First-principles data

F-43m 3C-SiC with Ti impurities filling 3.12% of the C sites (N_Ti = 1.5×10²¹ cm⁻³) (neutral dopants in a periodic supercell, lattice constants fixed at the undoped r2SCAN values, 3m site symmetry, without SOC) was studied in TASK on r2SCAN geometries (remark: not checked against measurements), where its calculated mean energy of the Ti d level in the gap (above the valence band edge) equals 1.52 eV, its calculated bottom of the Ti d level in the gap (above the valence band edge) equals 1.08 eV, its calculated top of the Ti d level in the gap (above the valence band edge) equals 2.19 eV, its filling of the Ti d level in the gap equals 100 % and its share on Ti of the Ti d level in the gap equals 45 %.